Relaxed structures from a DFT study of interstitial Be at the Ga core of the 30° Shockley partial in GaSb (F-43m)

They can include metastable forms and reference structures, such as a clean host or a free molecule. Learned potentials proposed many of the starting structures, and made any amorphous part.

The defect in the perfect supercell (BeGa288Sb288, charge +2), relaxed in r2SCAN:
577
Lattice="22.5373 -21.2484 0 22.5373 21.2484 0 0 0 17.3492" pbc="T T T"
Sb 22.541 -18.588 0.002
Ga 25.047 -17.705 0.001
Sb 25.042 -15.051 0.001
Sb 17.53 -15.046 0.001
Ga 20.036 -14.163 0.001
Ga 27.546 -14.168 0.001
Sb 12.521 -11.508 0.001
Sb 20.033 -11.508 0.001
Sb 27.541 -11.512 0.001
Ga 15.025 -10.623 0.001
Ga 22.537 -10.624 0.001
Ga 30.043 -10.63 0.004
Sb 15.025 -7.969 0.001
Sb 22.535 -7.968 0.001
Sb 30.04 -7.973 0.001
Ga 10.019 -7.084 0.001
Ga 17.529 -7.084 0.001
Ga 25.037 -7.082 0.002
Ga 32.541 -7.093 0.013
Sb 10.018 -4.429 0.001
Sb 17.529 -4.428 0.001
Sb 25.038 -4.427 0.001
Sb 40.08 -4.438 0.022
Ga 5.012 -3.541 -0.001
Ga 12.522 -3.545 0.001
Ga 20.032 -3.543 0.001
Ga 27.538 -3.537 0.003
Sb 5.011 -0.886 0.001
Sb 12.521 -0.889 0.001
Sb 20.031 -0.887 0.001
Sb 27.539 -0.883 0.001
Sb 42.577 -0.876 0.008
Ga 0.011 0.007 0.004
Ga 7.516 -0.003 0.001
Ga 15.025 -0.005 0.001
Ga 22.534 -0.001 0.001
Ga 30.038 0.008 0.004
Ga 37.568 0.015 0.013
Sb 7.513 2.653 0.001
Sb 15.024 2.652 0.001
Sb 22.535 2.654 0.001
Sb 30.045 2.66 0.001
Sb 37.564 2.667 0.001
Ga 10.017 3.534 0.001
Ga 17.527 3.537 -0.001
Ga 25.038 3.541 0.002
Ga 32.547 3.546 0.003
Ga 40.07 3.55 0.004
Sb 10.013 6.191 0.002
Sb 17.528 6.196 0.001
Sb 25.041 6.196 0.002
Sb 32.553 6.2 0.001
Ga 12.517 7.069 0.004
Ga 20.034 7.076 0
Ga 27.544 7.083 0.001
Ga 35.056 7.086 0.002
Sb 12.514 9.729 0.008
Sb 20.038 9.735 0.005
Sb 27.547 9.738 0.002
Ga 15.013 10.61 0.012
Ga 22.543 10.619 0.001
Ga 30.052 10.623 0.001
Sb 15.04 13.271 0.022
Sb 22.543 13.276 0.005
Sb 30.052 13.278 0.001
Ga 17.538 14.158 0.018
Ga 25.048 14.165 0
Sb 25.042 16.82 0.001
Ga 20.043 17.722 0.012
Ga 35.008 -3.507 0.079
Ga 21.291 -17.701 2.171
Sb 28.796 -15.054 2.17
Sb 21.287 -15.048 2.17
Ga 16.277 -14.162 2.17
Ga 23.792 -14.164 2.17
Sb 16.277 -11.508 2.17
Sb 23.788 -11.509 2.17
Sb 31.295 -11.516 2.171
Ga 11.269 -10.624 2.17
Ga 18.782 -10.623 2.17
Ga 26.291 -10.625 2.17
Sb 11.269 -7.969 2.17
Sb 18.781 -7.968 2.17
Sb 26.29 -7.97 2.169
Sb 33.798 -7.978 2.175
Ga 13.774 -7.084 2.17
Ga 21.284 -7.082 2.17
Ga 28.791 -7.083 2.171
Ga 36.295 -7.094 2.179
Sb 6.261 -4.428 2.169
Sb 13.773 -4.429 2.17
Sb 21.285 -4.427 2.17
Sb 28.795 -4.428 2.168
Sb 36.324 -4.437 2.181
Ga 8.766 -3.544 2.169
Ga 16.276 -3.544 2.17
Ga 23.787 -3.541 2.171
Ga 31.293 -3.533 2.175
Ga 38.819 -3.524 2.179
Sb 1.257 -0.883 2.171
Sb 8.765 -0.888 2.169
Sb 16.276 -0.888 2.17
Sb 23.786 -0.886 2.17
Sb 31.296 -0.881 2.169
Sb 38.821 -0.875 2.175
Ga 3.763 0.001 2.17
Ga 11.27 -0.005 2.169
Ga 18.779 -0.002 2.169
Ga 26.287 0.002 2.171
Ga 33.795 0.004 2.175
Ga 41.326 0.013 2.175
Sb 3.758 2.656 2.17
Sb 11.268 2.651 2.17
Sb 18.779 2.655 2.169
Sb 26.29 2.657 2.17
Sb 33.806 2.658 2.167
Sb 41.322 2.664 2.171
Ga 6.263 3.538 2.17
Ga 13.771 3.533 2.17
Ga 21.282 3.538 2.169
Ga 28.792 3.544 2.171
Ga 36.308 3.548 2.171
Sb 13.771 6.19 2.171
Sb 21.285 6.195 2.169
Sb 28.796 6.199 2.17
Sb 36.311 6.201 2.169
Ga 8.762 7.075 2.171
Ga 16.273 7.074 2.17
Ga 23.789 7.08 2.17
Ga 31.3 7.083 2.171
Sb 16.278 9.733 2.173
Sb 23.792 9.736 2.171
Sb 31.303 9.738 2.17
Ga 11.259 10.613 2.175
Ga 18.782 10.615 2.171
Ga 26.296 10.623 2.169
Sb 18.791 13.273 2.18
Sb 26.296 13.279 2.169
Ga 21.294 14.167 2.171
Ga 28.801 14.165 2.169
Sb 21.291 16.822 2.173
Ga 23.797 17.712 2.17
Sb 22.541 -18.589 4.338
Ga 25.046 -17.705 4.338
Sb 25.042 -15.051 4.338
Sb 17.53 -15.046 4.338
Ga 20.036 -14.162 4.338
Ga 27.546 -14.168 4.338
Sb 12.521 -11.509 4.338
Sb 20.034 -11.508 4.338
Sb 27.542 -11.512 4.338
Ga 15.025 -10.624 4.338
Ga 22.537 -10.623 4.338
Ga 30.043 -10.629 4.338
Sb 15.025 -7.969 4.338
Sb 22.536 -7.968 4.338
Sb 30.042 -7.973 4.338
Ga 10.018 -7.084 4.338
Ga 17.529 -7.084 4.338
Ga 25.039 -7.082 4.338
Ga 32.541 -7.085 4.338
Sb 10.016 -4.429 4.338
Sb 17.529 -4.428 4.338
Sb 25.042 -4.427 4.338
Sb 32.548 -4.43 4.338
Sb 40.074 -4.427 4.338
Ga 5.013 -3.541 4.338
Ga 12.521 -3.545 4.338
Ga 20.031 -3.542 4.338
Ga 27.544 -3.539 4.338
Ga 35.041 -3.53 4.338
Sb 5.011 -0.886 4.338
Sb 12.52 -0.889 4.338
Sb 20.031 -0.885 4.338
Sb 27.541 -0.885 4.338
Sb 35.059 -0.88 4.338
Sb 42.577 -0.88 4.338
Ga 0.008 0.006 4.338
Ga 7.516 -0.003 4.338
Ga 15.024 -0.006 4.338
Ga 22.533 0 4.338
Ga 30.041 0.005 4.338
Ga 37.56 0.013 4.338
Sb 7.513 2.653 4.338
Sb 15.024 2.651 4.338
Sb 22.535 2.655 4.338
Sb 30.047 2.659 4.338
Sb 37.564 2.664 4.338
Ga 10.017 3.535 4.338
Ga 17.526 3.536 4.338
Ga 25.037 3.541 4.338
Ga 32.55 3.54 4.338
Ga 40.069 3.55 4.338
Sb 10.014 6.191 4.338
Sb 17.528 6.194 4.338
Sb 25.04 6.197 4.338
Sb 32.555 6.196 4.338
Ga 12.517 7.072 4.338
Ga 20.032 7.076 4.338
Ga 27.544 7.083 4.338
Ga 35.057 7.085 4.338
Sb 12.518 9.73 4.338
Sb 20.036 9.733 4.338
Sb 27.546 9.738 4.338
Ga 15.019 10.614 4.338
Ga 22.54 10.622 4.338
Ga 30.051 10.624 4.338
Sb 15.027 13.272 4.338
Sb 22.543 13.278 4.338
Sb 30.051 13.279 4.338
Ga 17.527 14.166 4.338
Ga 25.048 14.166 4.338
Sb 25.044 16.821 4.338
Ga 20.04 17.715 4.338
Ga 21.291 -17.701 6.506
Sb 28.796 -15.054 6.506
Sb 21.287 -15.048 6.506
Ga 16.278 -14.162 6.506
Ga 23.792 -14.164 6.506
Sb 16.277 -11.508 6.507
Sb 23.788 -11.509 6.507
Sb 31.295 -11.516 6.505
Ga 11.269 -10.624 6.506
Ga 18.782 -10.623 6.507
Ga 26.291 -10.625 6.506
Sb 11.269 -7.969 6.506
Sb 18.781 -7.969 6.506
Sb 26.29 -7.969 6.507
Sb 33.798 -7.978 6.502
Ga 13.774 -7.084 6.506
Ga 21.284 -7.083 6.506
Ga 28.791 -7.083 6.505
Ga 36.296 -7.093 6.497
Sb 6.26 -4.428 6.507
Sb 13.773 -4.429 6.506
Sb 21.285 -4.427 6.506
Sb 28.795 -4.428 6.509
Sb 36.323 -4.436 6.496
Ga 8.766 -3.544 6.507
Ga 16.276 -3.544 6.506
Ga 23.787 -3.541 6.506
Ga 31.294 -3.533 6.502
Ga 38.819 -3.524 6.497
Sb 1.257 -0.883 6.505
Sb 8.765 -0.888 6.507
Sb 16.276 -0.888 6.507
Sb 23.786 -0.886 6.506
Sb 31.295 -0.881 6.508
Sb 38.82 -0.875 6.502
Ga 3.763 0.002 6.506
Ga 11.27 -0.005 6.507
Ga 18.778 -0.002 6.507
Ga 26.287 0.002 6.506
Ga 33.795 0.004 6.502
Ga 41.325 0.013 6.502
Sb 3.758 2.656 6.506
Sb 11.268 2.651 6.506
Sb 18.779 2.655 6.507
Sb 26.29 2.657 6.506
Sb 33.806 2.658 6.509
Sb 41.322 2.664 6.505
Ga 6.263 3.538 6.506
Ga 13.771 3.533 6.506
Ga 21.282 3.538 6.507
Ga 28.792 3.544 6.506
Ga 36.308 3.548 6.505
Sb 13.771 6.19 6.505
Sb 21.285 6.195 6.506
Sb 28.796 6.198 6.506
Sb 36.311 6.201 6.507
Ga 8.762 7.075 6.506
Ga 16.273 7.073 6.506
Ga 23.789 7.08 6.506
Ga 31.3 7.083 6.506
Sb 16.278 9.732 6.503
Sb 23.792 9.737 6.505
Sb 31.303 9.738 6.506
Ga 11.259 10.613 6.501
Ga 18.782 10.615 6.504
Ga 26.296 10.624 6.506
Sb 18.791 13.273 6.496
Sb 26.296 13.279 6.506
Ga 21.294 14.167 6.504
Ga 28.801 14.165 6.507
Sb 21.291 16.821 6.503
Ga 23.797 17.712 6.506
Ga 35.01 -3.508 8.6
Sb 22.541 -18.588 8.674
Ga 25.047 -17.705 8.675
Sb 25.042 -15.051 8.675
Sb 17.53 -15.046 8.675
Ga 20.036 -14.163 8.675
Ga 27.546 -14.168 8.675
Sb 12.521 -11.508 8.675
Sb 20.033 -11.508 8.675
Sb 27.541 -11.512 8.675
Ga 15.025 -10.623 8.675
Ga 22.537 -10.624 8.675
Ga 30.043 -10.63 8.672
Sb 15.025 -7.969 8.675
Sb 22.535 -7.969 8.675
Sb 30.04 -7.974 8.675
Ga 10.019 -7.084 8.675
Ga 17.529 -7.084 8.675
Ga 25.037 -7.082 8.674
Ga 32.541 -7.093 8.663
Sb 10.018 -4.429 8.675
Sb 17.529 -4.429 8.675
Sb 25.038 -4.427 8.675
Sb 32.535 -4.436 8.683
Sb 40.08 -4.438 8.653
Ga 5.012 -3.541 8.677
Ga 12.522 -3.545 8.675
Ga 20.032 -3.543 8.675
Ga 27.538 -3.537 8.674
Sb 5.011 -0.886 8.675
Sb 12.521 -0.889 8.675
Sb 20.031 -0.887 8.675
Sb 27.539 -0.883 8.675
Sb 35.061 -0.866 8.683
Sb 42.577 -0.877 8.669
Ga 0.011 0.007 8.673
Ga 7.516 -0.003 8.675
Ga 15.025 -0.005 8.675
Ga 22.533 -0.001 8.675
Ga 30.038 0.008 8.673
Ga 37.567 0.015 8.663
Sb 7.513 2.653 8.675
Sb 15.024 2.652 8.675
Sb 22.535 2.654 8.675
Sb 30.045 2.66 8.675
Sb 37.564 2.667 8.675
Ga 10.017 3.534 8.675
Ga 17.527 3.536 8.677
Ga 25.038 3.541 8.675
Ga 32.547 3.546 8.674
Ga 40.07 3.55 8.672
Sb 10.014 6.191 8.674
Sb 17.529 6.196 8.675
Sb 25.041 6.196 8.674
Sb 32.553 6.2 8.675
Ga 12.517 7.069 8.673
Ga 20.034 7.076 8.676
Ga 27.544 7.083 8.675
Ga 35.056 7.086 8.674
Sb 12.514 9.729 8.669
Sb 20.038 9.734 8.671
Sb 27.547 9.738 8.674
Ga 15.013 10.61 8.664
Ga 22.543 10.619 8.674
Ga 30.051 10.623 8.675
Sb 15.04 13.271 8.653
Sb 22.543 13.276 8.671
Sb 30.052 13.278 8.675
Ga 17.539 14.158 8.657
Ga 25.049 14.165 8.676
Sb 25.042 16.82 8.675
Ga 20.043 17.722 8.664
Ga 21.291 -17.703 10.842
Sb 28.796 -15.054 10.844
Sb 21.286 -15.049 10.844
Ga 16.278 -14.162 10.844
Ga 23.791 -14.165 10.844
Sb 16.277 -11.508 10.844
Sb 23.788 -11.51 10.844
Sb 31.293 -11.515 10.843
Ga 11.269 -10.624 10.844
Ga 18.782 -10.624 10.844
Ga 26.291 -10.626 10.844
Sb 11.27 -7.969 10.844
Sb 18.781 -7.969 10.844
Sb 26.287 -7.97 10.844
Sb 33.775 -7.978 10.847
Ga 13.774 -7.084 10.844
Ga 21.284 -7.083 10.844
Ga 28.787 -7.083 10.841
Ga 36.279 -7.121 10.796
Sb 6.263 -4.429 10.844
Sb 13.773 -4.429 10.844
Sb 21.283 -4.428 10.844
Sb 28.787 -4.428 10.845
Ga 8.768 -3.543 10.844
Ga 16.277 -3.545 10.844
Ga 23.785 -3.541 10.844
Ga 31.282 -3.527 10.844
Ga 38.84 -3.498 10.796
Sb 1.257 -0.883 10.842
Sb 8.766 -0.888 10.844
Sb 16.276 -0.889 10.844
Sb 23.785 -0.886 10.844
Sb 31.289 -0.877 10.845
Sb 38.813 -0.853 10.847
Ga 3.765 0.002 10.844
Ga 11.271 -0.005 10.844
Ga 18.779 -0.004 10.844
Ga 26.286 0.003 10.843
Ga 33.785 0.014 10.844
Ga 41.329 0.014 10.831
Sb 3.758 2.656 10.844
Sb 11.268 2.652 10.844
Sb 18.78 2.653 10.844
Sb 26.29 2.657 10.844
Sb 33.803 2.665 10.845
Sb 41.32 2.666 10.843
Ga 6.264 3.539 10.844
Ga 13.773 3.531 10.844
Ga 21.284 3.537 10.844
Ga 28.791 3.545 10.843
Ga 36.306 3.551 10.841
Sb 13.771 6.191 10.842
Sb 21.287 6.193 10.843
Sb 28.796 6.199 10.844
Sb 36.31 6.203 10.843
Ga 8.763 7.075 10.842
Ga 16.274 7.069 10.847
Ga 23.791 7.079 10.844
Ga 31.299 7.085 10.843
Sb 16.287 9.738 10.826
Sb 23.794 9.735 10.842
Sb 31.302 9.739 10.844
Ga 11.259 10.61 10.831
Ga 18.796 10.611 10.845
Ga 26.298 10.622 10.844
Sb 18.794 13.271 10.818
Sb 26.298 13.278 10.843
Ga 21.303 14.155 10.845
Ga 28.803 14.165 10.844
Sb 21.289 16.812 10.826
Ga 23.802 17.713 10.847
Sb 36.316 -4.431 10.858
Sb 22.537 -18.591 13.013
Ga 25.045 -17.709 13.013
Sb 25.04 -15.053 13.013
Sb 17.531 -15.045 13.013
Ga 20.036 -14.162 13.013
Ga 27.545 -14.171 13.013
Sb 12.521 -11.508 13.013
Sb 20.033 -11.508 13.013
Sb 27.54 -11.514 13.013
Ga 15.025 -10.623 13.013
Ga 22.537 -10.624 13.013
Ga 30.043 -10.633 13.013
Sb 15.025 -7.969 13.013
Sb 22.535 -7.969 13.013
Sb 30.03 -7.976 13.013
Ga 10.019 -7.084 13.013
Ga 17.529 -7.084 13.013
Ga 25.037 -7.082 13.013
Ga 32.526 -7.091 13.013
Be 37.574 -5.322 13.016
Sb 10.018 -4.429 13.013
Sb 17.529 -4.429 13.013
Sb 25.036 -4.427 13.013
Sb 32.524 -4.439 13.013
Sb 40.052 -4.43 13.012
Ga 5.017 -3.54 13.012
Ga 12.522 -3.545 13.013
Ga 20.031 -3.543 13.013
Ga 27.535 -3.537 13.013
Ga 34.998 -3.499 13.013
Sb 5.013 -0.885 13.013
Sb 12.521 -0.889 13.013
Sb 20.031 -0.887 13.013
Sb 27.537 -0.883 13.013
Sb 35.059 -0.853 13.013
Sb 42.564 -0.865 13.013
Ga 0.014 0.002 13.013
Ga 7.518 -0.001 13.013
Ga 15.025 -0.006 13.013
Ga 22.533 -0.001 13.013
Ga 30.035 0.01 13.013
Ga 37.56 0.028 13.013
Sb 7.515 2.655 13.013
Sb 15.025 2.651 13.013
Sb 22.535 2.654 13.013
Sb 30.044 2.662 13.013
Sb 37.562 2.676 13.013
Ga 10.02 3.537 13.013
Ga 17.528 3.533 13.013
Ga 25.038 3.541 13.013
Ga 32.546 3.549 13.013
Ga 40.072 3.551 13.013
Sb 10.015 6.196 13.013
Sb 17.531 6.192 13.013
Sb 25.041 6.196 13.013
Sb 32.552 6.201 13.013
Ga 12.523 7.068 13.013
Ga 20.036 7.072 13.013
Ga 27.544 7.083 13.013
Ga 35.056 7.086 13.013
Sb 12.498 9.737 13.013
Sb 20.043 9.731 13.012
Sb 27.547 9.738 13.012
Ga 15.023 10.521 13.013
Ga 22.548 10.616 13.013
Ga 30.052 10.624 13.013
Sb 15.023 13.294 13.012
Sb 22.548 13.273 13.012
Sb 30.052 13.279 13.013
Ga 17.584 14.127 13.012
Ga 25.054 14.165 13.012
Sb 25.047 16.82 13.012
Ga 20.128 17.741 13.013
Ga 21.291 -17.702 15.183
Sb 28.796 -15.054 15.181
Sb 21.286 -15.049 15.181
Ga 16.278 -14.162 15.182
Ga 23.791 -14.165 15.182
Sb 16.277 -11.508 15.181
Sb 23.788 -11.51 15.181
Sb 31.293 -11.515 15.183
Ga 11.269 -10.624 15.181
Ga 18.782 -10.623 15.181
Ga 26.291 -10.626 15.182
Sb 11.27 -7.969 15.181
Sb 18.781 -7.969 15.181
Sb 26.287 -7.97 15.182
Sb 33.775 -7.978 15.178
Ga 13.774 -7.084 15.181
Ga 21.284 -7.083 15.181
Ga 28.787 -7.083 15.185
Ga 36.279 -7.12 15.228
Sb 6.263 -4.429 15.182
Sb 13.773 -4.429 15.181
Sb 21.283 -4.428 15.182
Sb 28.787 -4.428 15.181
Sb 36.315 -4.43 15.169
Ga 8.768 -3.543 15.181
Ga 16.277 -3.545 15.181
Ga 23.785 -3.541 15.182
Ga 31.282 -3.527 15.182
Ga 38.839 -3.498 15.228
Sb 1.257 -0.882 15.183
Sb 8.766 -0.888 15.181
Sb 16.276 -0.889 15.181
Sb 23.785 -0.886 15.182
Sb 31.289 -0.877 15.181
Sb 38.813 -0.853 15.178
Ga 3.765 0.002 15.181
Ga 11.271 -0.005 15.181
Ga 18.779 -0.004 15.181
Ga 26.286 0.003 15.182
Ga 33.785 0.014 15.182
Ga 41.329 0.014 15.195
Sb 3.758 2.656 15.181
Sb 11.268 2.652 15.181
Sb 18.78 2.653 15.182
Sb 26.29 2.657 15.182
Sb 33.803 2.665 15.181
Sb 41.32 2.666 15.183
Ga 6.264 3.539 15.181
Ga 13.773 3.532 15.181
Ga 21.284 3.537 15.182
Ga 28.791 3.545 15.182
Ga 36.306 3.551 15.185
Sb 13.771 6.191 15.183
Sb 21.287 6.194 15.182
Sb 28.796 6.199 15.182
Sb 36.31 6.204 15.182
Ga 8.763 7.075 15.183
Ga 16.274 7.068 15.178
Ga 23.791 7.079 15.182
Ga 31.299 7.085 15.182
Sb 16.287 9.737 15.199
Sb 23.794 9.735 15.183
Sb 31.302 9.739 15.182
Ga 11.259 10.61 15.195
Ga 18.796 10.611 15.179
Ga 26.298 10.622 15.181
Sb 18.793 13.271 15.206
Sb 26.298 13.278 15.182
Ga 21.303 14.155 15.18
Ga 28.803 14.165 15.181
Sb 21.29 16.812 15.199
Ga 23.802 17.713 15.178
Sb 32.535 -4.437 17.343
Sb 35.061 -0.865 17.342
